Calculated properties

At the DFT (r2SCAN) level, an O atom (neighbours Ga at 1.86 Å (which has 4 O), In at 2.04 Å (3 O), Zn at 2.06 Å (4 O); 2.55 Å from the defect) at an O vacancy holding one H (charge 0; as H on metal; the missing O was bonded to 2 In, 1 Ga and 1 Zn; nearest metals Ga at 1.8 Å, Zn at 1.8 Å, In at 2.3 Å, In at 3.5 Å and In at 3.6 Å) in amorphous InGaZnO4 generated with a cooling rate of 270 K/ps (remark: a learned potential made the glass; this form is never the stable one in HSE06) shows a net s spin on the atom (in its PAW sphere) of 0.005 electrons and a net p spin on the atom (in its PAW sphere) of 0.091 electrons.